ordered Sn0.5Si0.5N in P-6m2 | LDA (VWN) | density of states within about 0.2 eV of the Fermi energy 0.528 states/eV per atom | average electron speed at the Fermi level 4.177 10⁵ m/s
Co5Mo3 in P4/mmm | DFT (r2SCAN) (remark: not the ground state; doubtful) | density of states within about 0.2 eV of the Fermi energy 0.785 states/eV per atom
InB4NP4 in R3m | hybrid DFT (HSE06) | density of states within about 0.2 eV of the Fermi energy 0.113 states/eV per atom
TaNi6Cd in P4/mmm, -3% biaxial strain in the (001) plane, other dimensions held | DFT (PBEsol) | density of states within about 0.2 eV of the Fermi energy 0.748 states/eV per atom | strain energy per atom 34.56 meV/atom | ⟨σ∥⟩ (tension positive) -16.03 GPa
Au5Sn in R32, -3% biaxial strain in the (11-20) plane | DFT (r2SCAN) | density of states within about 0.2 eV of the Fermi energy 0.288 states/eV per atom | ⟨σ∥⟩ (tension positive) -2.620 GPa
Cu3Au-type Pt3Sn | r2SCAN+SOC | density of states within about 0.2 eV of the Fermi energy 0.331 states/eV per atom | average electron speed at the Fermi level 2.594 10⁵ m/s
Pd5Ag2Se in I4mm, on the lattice of Pd5Ag2Te | vdW-DF-C09 | density of states within about 0.2 eV of the Fermi energy 0.653 states/eV per atom
Cu2HgGeSe3Te in Cm, +3.6% uniaxial strain along [010] | DFT (r2SCAN) | density of states within about 0.2 eV of the Fermi energy 0.071 states/eV per atom | strain energy per atom 5.646 meV/atom | uniaxial stress (tension positive) 2.073 GPa